unsupported (100) thin film of fluorite-structured CeO2 (Fm-3m) with 6 cation layers, after adsorption of 1 HF per 29 Å² on each of the two surfaces / HSE06 on r²SCAN+rVV10 geometries (remark: not checked against measurements; sensitive to the arrangement of H) / absolute vacuum-level difference between the two surfaces 0.00 eV / IE shift vs. bare film (from bulk E_v, avg. of both faces) 0.03 eV
unsupported ultrathin film of rutile-phase GeO2 (P42/mnm) consisting of 4 cation planes parallel to (110), 2×1 supercell, 2 HCl adsorbed on each surface per 36 Å² cell / r²SCAN+rVV10 (remark: not checked against measurements; sensitive to the arrangement of H) / absolute vacuum-level difference between the two surfaces 0.01 eV / IE shift vs. bare film (from bulk E_v, avg. of both faces) -0.66 eV